Computed values

r²SCAN run on LiLa2ScS5 (Cmc21) finished: atomic volume = 21.5 Å³/atom